Calculated properties

## TeSe₂ (space group C2), -2.25% equibiaxial strain in (010)
B3LYP results
calculated band gap Eg: 1.56 eV

## FePt₂ (space group Immm)
HSE results
remark: doubtful: it relaxed to a cell whose proportions differ from the given one's by over 8%
calculated band gap Eg: 0.00 eV